First-principles data

According to transition-state theory on r2SCAN+rVV10, the reaction MoO2Cl2 → MoO2Cl* + Cl* at a full inhibitor layer of 1,3-diisopropylimidazol-2-ylidene (bound by IiPr → C9H15N2* + ½ H2; 1.7 per nm²), less one molecule per cell, on TiN(100) (clean surface) (surface cell area 1.78 nm², p = 10 Pa) (remark: not checked against measurements; its electronic state is in doubt; the product can fall back, so it assumes a further step that takes 1 s; with estimated vibrations) has a log10 of the net rate per site in s⁻¹, ignoring competing reactions (250 °C) of -5.1, a log10 of the net rate per site in s⁻¹, ignoring competing reactions (400 °C) of -3.7 and a log10 of the net rate per site in s⁻¹, ignoring competing reactions (550 °C) of -2.9.

At the HSE06-D3(BJ)//r2SCAN+rVV10 level, the reaction O-H* + AsH3 → O-AsH2* + H2 (with that O pulled off the surface in the product's settled form, so that the unit has no bond to the surface) on a-Al₂O₃ slab with 7.2 surface OH per nm² (slab cell with a surface area of 1.11 nm²) (remark: r2SCAN+rVV10 missed its lab check on barriers; a lower path may exist; one patch of a glass that a learned potential made; the slab has a lower form) shows an activation barrier (from the adsorbed state) of 2.08 eV and a transition-state energy (relative to the separated reactants) of 1.60 eV.

According to transition-state theory on r2SCAN+rVV10, the reaction Hf(NMe2)4 → C8H23HfN4* + H* (by C-H scission; Hf(NMe2)4 = tetrakis(dimethylamido)hafnium) at a full inhibitor layer of aniline (bound by aniline → C6H6N* + H*; 3.6 per nm²), less one molecule per cell, on bare CoSi2(111), ending in a Si-Co-Si trilayer (1.10 nm² cell, gas at 10 Pa) (remark: not checked against measurements; an unconfirmed saddle; assumes that the H is carried off; with estimated vibrations) has a log10 of the net rate per site in s⁻¹, ignoring competing reactions (150 °C) of -7.4, a log10 of the net rate per site in s⁻¹, ignoring competing reactions (250 °C) of -7.6 and a log10 of the net rate per site in s⁻¹, ignoring competing reactions (350 °C) of -7.8.

According to r2SCAN+rVV10, the reaction HfCl4 → HfCl3* + Cl* at a full inhibitor layer of phenylphosphonic acid (bound by PhPO3H2 → PC6H6O3* + ½ H2; 2.0 per nm²), less one molecule per cell, on clean (110) facet of W (slab cell with a surface area of 1.48 nm²) (remark: other bonds change too) has a Bader charge of the reacting W atom at the transition state of 0.21 e, a Bader charge of the reacting Hf atom at the transition state of 1.98 e and a Bader charge of the reacting Cl atom at the transition state of -0.67 e.

According to transition-state theory on HSE06-D3(BJ)//r2SCAN+rVV10, the reaction O-H* + Hf(NO3)4 → O-Hf(NO3)3* + HNO3 at a full inhibitor layer of aniline (bound by aniline + OH* → C6H6N* + H2O; 4.2 per nm²), less one molecule per cell, on amorphous HfO2 with 6.7 OH per nm² (1.19 nm² cell, gas at 10 Pa) (remark: not checked against measurements; from a constrained structure, not a true saddle; one patch of a glass that a learned potential made; with estimated vibrations) has a log10 of the net rate per site in s⁻¹, ignoring competing reactions (150 °C) of -3.3, a log10 of the net rate per site in s⁻¹, ignoring competing reactions (250 °C) of -3.4 and a log10 of the net rate per site in s⁻¹, ignoring competing reactions (350 °C) of -3.4.

According to r2SCAN+rVV10, the reaction Ru(dmpd)2 → C14H21Ru* + H* (by C-H scission; Ru(dmpd)2 = bis(2,4-dimethylpentadienyl)ruthenium) at a full inhibitor layer of butanethiol (bound by BuSH → C4H9S* + ½ H2; 6.1 per nm²) on clean (111) facet of Cu (slab cell with a surface area of 1.48 nm²) (remark: not checked against measurements; a surface atom is drawn up, over an unknown barrier; from a constrained structure, not a true saddle) has a transition-state energy (relative to the separated reactants) of 4.90 eV, an activation barrier (from the adsorbed state) of 5.31 eV and a shift of the transition-state energy by the inhibitor (inhibited less uninhibited surface, each at its best site) of 4.89 eV.

At the r2SCAN+rVV10 level, the reaction C5H7O2* + H2O → Hacac + OH* at a full inhibitor layer of acetylacetone (enol) (bound by Hacac → C5H7O2* + H*; 2.6 per nm²) on clean C54-TiSi₂(001) surface (slab cell with a surface area of 1.57 nm²) (remark: the slab has a lower form) shows a Bader charge of the reacting H atom at the transition state of 0.65 e.

According to HSE06-D3(BJ)//r2SCAN+rVV10, the reaction O-[C3H9Si]* + Co(iPr-amd)2 → O-Co(iPr-amd)* + [C3H9Si]iPr-amd (Co(iPr-amd)2 = bis(N,N'-diisopropylacetamidinato)cobalt) at a full inhibitor layer of (dimethylamino)trimethylsilane (bound by SiMe3(NMe2) + H* → SiC3H9* + C2H7N; 2.8 per nm²), less one molecule per cell, on a-SiO₂ slab with 4.1 surface OH per nm² (slab cell with a surface area of 1.45 nm²) (remark: not checked against measurements; one patch of a glass that a learned potential made; the slab has a lower form) has a reaction energy (from the separated reactants to the adsorbed products) of 1.74 eV.